Simulation summary

Crystal	Case	Theory	Remark	Result
the gas-phase reaction Ti(OiPr)4 + H2 → TiH(OiPr)3 + iPrOH	-	r2SCAN-D4//PBE0-D3(BJ)	not checked against measurements; the saddle lies below the separated products	one-step enthalpic barrier at 298 K, measured from the isolated reactants 133.8 kJ mol⁻¹
gas-phase reaction ScBr3 + H2O → ScBr2(OH) + HBr	-	ωB97M(2)//PBE0-D3(BJ)	not checked against measurements; the saddle lies below the separated products; the reactants first form a complex; the barrier from the reactants' complex may be much higher	one-step enthalpic barrier at 298 K, measured from the isolated reactants -25.7 kJ mol⁻¹
gas-phase reaction Sn(NEtMe)4 → SnH(NEtMe)3 + MeN=CHMe	-	PBE0-D3(BJ)	not checked against measurements	ΔH‡_298K for a single step 209.4 kJ mol⁻¹; molar entropy of activation for one step at 298 K and 1 bar -7 J/(mol K)
gas-phase reaction W(NMe2)6 → WH(NMe2)5 + MeN=CH2	-	ωB97M(2)//PBE0-D3(BJ)	not checked against measurements	ΔH‡_298K for a single step 264.1 kJ mol⁻¹
gas-phase reaction AlCl2(StBu) → AlCl2(SH) + Me2C=CH2	-	ωB97M-V//PBE0-D3(BJ)	not checked against measurements	ΔH‡_298K for a single step 198.7 kJ mol⁻¹; single-step barrier height in Gibbs free energy at 298 K and 1 bar 191 kJ mol⁻¹; single-step barrier height in Gibbs free energy at 500 K and 1 bar 186 kJ mol⁻¹; single-step barrier height in Gibbs free energy at 700 K and 1 bar 182 kJ mol⁻¹
gas-phase reaction RuBr3 + NH3 → RuBr2(NH2) + HBr	-	PBE0-D3(BJ)	not checked against measurements; the saddle lies below the separated products; the products need a change of spin; the barrier from the reactants' complex may be much higher	one-step enthalpic barrier at 298 K, measured from the isolated reactants 53.4 kJ mol⁻¹; activation entropy at 298 K and 1 bar for a single step, relative to separated reactants -135 J/(mol K)
the gas-phase reaction Ge(vinyl)Cl3 → GeHCl3 + C2H2	-	ωB97M-V//PBE0-D3(BJ)	not checked against measurements	ΔH‡_298K for a single step 402.3 kJ mol⁻¹; single-step barrier height in Gibbs free energy at 298 K and 1 bar 403 kJ mol⁻¹; single-step barrier height in Gibbs free energy at 500 K and 1 bar 403 kJ mol⁻¹; single-step barrier height in Gibbs free energy at 700 K and 1 bar 402 kJ mol⁻¹
the gas-phase addition Mo((CH3)3CN)2(N(CH3)2)2 + H2O → Mo((CH3)3CNH)((CH3)3CN)(N(CH3)2)2(OH)	-	PBE0-D3(BJ)//ωB97X-D3(BJ)	not checked against measurements	Δ‡H at 298 K (singlet PES, referenced to separated reactants) 41.8 kJ mol⁻¹
gas-phase reaction Co(Me-amd)2 → CoH(Me-amd) + CH3NC(CH3)NCH2	Me-amd: N,N'-dimethylacetamidinate	rev-vdW-DF2//ωB97M-V	the same calculation in ωB97M-V missed its lab check on main-group barriers; the saddle lies below the separated products; a ground state's spin is unsure; a bond opens before this saddle, over an unknown barrier	activation enthalpy ΔH‡ at 298 K, one step 134.4 kJ mol⁻¹
gas-phase reaction In(NEtMe)3 + H2S → In(NEtMe)2(SH) + HNEtMe	-	ωB97M(2)//ωB97M-V	not checked against measurements; the reactants first form a complex; the barrier from the reactants' complex may be much higher	one-step enthalpic barrier at 298 K, measured from the isolated reactants -31.0 kJ mol⁻¹
gas-phase reaction B(OtBu)3 + H2S → B(OtBu)2(SH) + tBuOH	-	ωB97M-V//PBE0-D3(BJ)	not checked against measurements; the barrier from the reactants' complex may be much higher	one-step enthalpic barrier at 298 K, measured from the isolated reactants 117.1 kJ mol⁻¹; Gibbs free energy of activation at 298 K and 1 bar (one step, relative to separated reactants) 164 kJ mol⁻¹; Gibbs free energy of activation at 500 K and 1 bar (one step, relative to separated reactants) 195 kJ mol⁻¹; Gibbs free energy of activation at 700 K and 1 bar (one step, relative to separated reactants) 226 kJ mol⁻¹
gas-phase reaction InH2Me → InH + CH4	-	r2SCAN-D4//PBE0-D3(BJ)	not checked against measurements	ΔH‡_298K for a single step 211.6 kJ mol⁻¹
the gas-phase reaction RuHI2 → RuI + HI	-	PBE0-D3(BJ)	not checked against measurements; the saddle lies below the separated products	ΔH‡_298K for a single step 136.2 kJ mol⁻¹; molar entropy of activation for one step at 298 K and 1 bar 10 J/(mol K)
gas-phase reaction SiMe(NMe2)3 + HF → SiMeF(NMe2)2 + HNMe2	-	r2SCAN-D4//PBE0-D3(BJ)	not checked against measurements; the barrier from the reactants' complex may be much higher	one-step enthalpic barrier at 298 K, measured from the isolated reactants 9.5 kJ mol⁻¹
gas-phase reaction InH3 + NH3 → InH2(NH2) + H2	-	CCSD(T)//PBE0-D3(BJ)	not checked against measurements; the barrier from the reactants' complex may be much higher	one-step enthalpic barrier at 298 K, measured from the isolated reactants 75.1 kJ mol⁻¹
gas-phase reaction Co(tmeda)Cl2 → Co(CH3N(CH2)CH2CH2N(CH3)CH3)Cl + HCl	tmeda: tetramethylethylenediamine	PBE0-D3(BJ)//ωB97M-V	the same calculation in ωB97M-V missed its lab check on main-group barriers; the saddle lies below the separated products; a bond opens before this saddle, over an unknown barrier	activation enthalpy ΔH‡ at 298 K, one step 222.2 kJ mol⁻¹
homogeneous gas reaction GaF₃ + H → GaF₂ + HF (abstraction by H)	-	ωB97M-V//ωB97X-D3(BJ)	this method missed its lab check on activation energies	activation enthalpy at 298 K relative to the separated reactants on the doublet surface 23.6 kJ mol⁻¹
gas-phase ligand-exchange reaction GaF₃ + Si₂H₆ → GaHF₂ + SiH₃SiH₂F	-	r2SCAN-D4//ωB97X-D3(BJ)	not checked against measurements	Δ‡H at 298 K (singlet PES, referenced to separated reactants) -4.1 kJ mol⁻¹
the gas-phase oxidative addition Pt(CH2CHCH2)2 + H2 → PtH2(CH2CHCH2)2	-	PW6B95-D3(BJ)//ωB97X-D3(BJ)	the same calculation in ωB97M-V missed its lab check on activation energies	Δ‡H at 298 K (singlet PES, referenced to separated reactants) 85.9 kJ mol⁻¹
gas-phase reaction P(OEt)3 + NH3 → P(NH2)(OEt)2 + EtOH	-	ωB97M-V//PBE0-D3(BJ)	not checked against measurements; the barrier from the reactants' complex may be much higher	one-step enthalpic barrier at 298 K, measured from the isolated reactants 205.9 kJ mol⁻¹; Gibbs free energy of activation at 298 K and 1 bar (one step, relative to separated reactants) 254 kJ mol⁻¹; Gibbs free energy of activation at 500 K and 1 bar (one step, relative to separated reactants) 287 kJ mol⁻¹; Gibbs free energy of activation at 700 K and 1 bar (one step, relative to separated reactants) 319 kJ mol⁻¹
the gas-phase reaction HfF4 + H2S → HfF3(SH) + HF	-	CCSD(T)//PBE0-D3(BJ)	not checked against measurements; the saddle lies below the separated products; the barrier from the reactants' complex may be much higher	one-step enthalpic barrier at 298 K, measured from the isolated reactants 58.1 kJ mol⁻¹
homogeneous gas reaction SiH₃I + H → SiH₃ + HI (abstraction by H)	-	PBE0-D3(BJ)//ωB97X-D3(BJ)	the same calculation in ωB97M-V missed its lab check on activation energies; the saddle lies below the separated products	activation enthalpy at 298 K relative to the separated reactants on the doublet surface 10.6 kJ mol⁻¹
homogeneous gas reaction ScCl₃ + CH₃ → ScCl₂ + CH₃Cl (abstraction route)	-	r2SCAN-D4//ωB97X-D3(BJ)	the same calculation in ωB97M-V missed its lab check on activation energies; the saddle lies below the separated products	activation enthalpy at 298 K relative to the separated reactants on the doublet surface 73.5 kJ mol⁻¹
gas-phase reaction TiCp2(OiPr)2 → TiCp2H(OiPr) + Me2CO	-	ωB97M(2)//PBE0-D3(BJ)	not checked against measurements	ΔH‡_298K for a single step 196.4 kJ mol⁻¹
addition reaction MoO₂Br₂ + H₂O → MoO(OH)₂Br₂ in the gas phase	-	r2SCAN-D4//ωB97X-D3(BJ)	not checked against measurements	Δ‡H at 298 K (singlet PES, referenced to separated reactants) 56.0 kJ mol⁻¹
gas-phase ligand-exchange reaction Al(CH₃)₂Cl + SiH₂Cl₂ → AlH(CH₃)Cl + SiHCl₂CH₃	-	CCSD(T)//ωB97X-D3(BJ)	not checked against measurements	Δ‡H at 298 K (singlet PES, referenced to separated reactants) 82.8 kJ mol⁻¹
the gas-phase reaction TiCp2Me2 + NH3 → TiCpMe2(NH2) + CpH	-	ωB97M-V//PBE0-D3(BJ)	not checked against measurements; the barrier from the reactants' complex may be much higher	one-step enthalpic barrier at 298 K, measured from the isolated reactants 143.5 kJ mol⁻¹; Gibbs free energy of activation at 298 K and 1 bar (one step, relative to separated reactants) 183 kJ mol⁻¹; Gibbs free energy of activation at 500 K and 1 bar (one step, relative to separated reactants) 212 kJ mol⁻¹; Gibbs free energy of activation at 700 K and 1 bar (one step, relative to separated reactants) 240 kJ mol⁻¹
gas-phase ligand-exchange reaction CrO₂Cl₂ + Al(CH₃)₃ → CrO₂(CH₃)Cl + Al(CH₃)₂Cl	-	r2SCAN-D4//ωB97X-D3(BJ)	not checked against measurements	Δ‡H at 298 K (singlet PES, referenced to separated reactants) -12.2 kJ mol⁻¹
gas-phase reaction Al(dmap)I2 → Al(CH3N(CH2)CH3)I2 + CH3CHO	dmap: 1-dimethylamino-2-propoxide	r2SCAN+rVV10//PBE0-D3(BJ)	the same calculation in ωB97M-V missed its lab check on main-group barriers; the saddle lies below the separated products	activation enthalpy ΔH‡ at 298 K, one step 247.9 kJ mol⁻¹
gas-phase reaction CH2CCHC(CH2)OH → CH2CCCCH2 + H2O	-	ωB97M(2)//PBE0-D3(BJ)	the same calculation in ωB97M-V missed its lab check on main-group barriers	activation enthalpy ΔH‡ at 298 K, one step 324.8 kJ mol⁻¹
gas-phase reaction Zr(MeCp)2Me(OMe) + NH3 → Zr(MeCp)2Me(NH2) + MeOH	-	r2SCAN-D4//ωB97M-V	not checked against measurements; the saddle lies below the separated products; the barrier from the reactants' complex may be much higher	one-step enthalpic barrier at 298 K, measured from the isolated reactants 60.5 kJ mol⁻¹
gas-phase reaction Ge2H6 + NH3 → GeH3(NH2) + GeH4	-	PBE0-D3(BJ)	not checked against measurements; the barrier from the reactants' complex may be much higher	one-step enthalpic barrier at 298 K, measured from the isolated reactants 168.9 kJ mol⁻¹; activation entropy at 298 K and 1 bar for a single step, relative to separated reactants -124 J/(mol K)